First-principles data

La2NSe (P4/nmm, #129) / r²SCAN / E_f -1.80 eV atom⁻¹
Th16Au15In16 (I-43m, #217) / r²SCAN / E_f -0.69 eV atom⁻¹